Calculations on the band of the Si-N stretch of NH2 bonded to Si (2 modes per cell) at the reacting site before the step N-H* + SiMe3(NMe2) → N-SiMe3* + HNMe2 on (10-10)-oriented β-Si3N4 with 4.5 NH2 and 4.5 NH surface species per nm² (1.3 nm² cell) with GGA-PBEsol yield a mean length of the stretching bonds of 1.738 Å.